We ran HISS on a substitutional nitrogen impurity (N_O) in amorphous InGaZnO₄ (at an O site originally bonded to Ga at 1.88 Å, Zn at 2.06 Å, Ga at 2.15 Å, In at 2.18 Å) (remark: a learned potential made the glass; not checked against measurements, and a related check on crystals missed; a single hole may be bound too weakly; one site in one model; may include the glass's own relaxation; includes a lasting rearrangement of the glass) and found that its correlation energy U is 0.28 eV.